Calculated properties

We ran r2SCAN on Ca2NiAs2 (C2/m) and found that its formation energy per atom is -1.02 eV per atom.